Calculated properties

transition-state theory on optB88-vdW//r2SCAN+rVV10 (no better than guessing on published processes) predicts that the initial uptake of bis(cyclopentadienyl)ruthenium with no inhibitor on bare NiSi(010), in the setting Pnma, whose b is the shortest axis versus amorphous SiO2 with 4.1 OH per nm² (precursor supplied at 10 Pa) (remark: r2SCAN+rVV10 missed its lab check on sticking probabilities; first steps on ideal surfaces, not a film's selectivity; one patch of a glass that a learned potential made; the slab has a lower form; this approach missed its lab check on selectivity; uptake on NiSi(010) may be too high) has a lg of the uptake rate on NiSi(010) relative to that on SiO2, at 150 °C of 14.4, a lg of the uptake rate on NiSi(010) relative to that on SiO2, at 250 °C of 11.6 and a lg of the uptake rate on NiSi(010) relative to that on SiO2, at 350 °C of 9.4.